DFT results

MnZrO3 (R3c, #161), temperature: 300, mass of: Zr, mass: 47.9 | Boltzmann equation in r²SCAN+U, with Zr's mass set to 47.9 (remark: without scattering by spins) | Tr(κph)/3 at T = 300 K from the phonon Boltzmann equation at the r2SCAN+U level, with one atomic species assigned a different mass: 7.02 W/m-K | κL along the highest-κL direction with one element's mass modified (BTE, r²SCAN+U, 300 K): 7.51 W/m-K | minimum over directions of the lattice thermal conductivity κl at 300 K from r2SCAN+U Boltzmann transport with mass substitution on one element: 6.77 W/m-K | ratio of highest to lowest directional lattice thermal conductivity at 300 K from the Boltzmann transport equation with r2SCAN+U and a modified atomic mass for one element: 1.11 | mean lattice thermal conductivity κl at 300 K with all elements monoisotopic and one assigned a different mass (Boltzmann transport, r2SCAN with a Hubbard U): 7.03 W/m-K | a-axis lattice thermal conductivity at 300 K (BTE, r2SCAN+U, atomic mass of one element modified): 6.77 W/m-K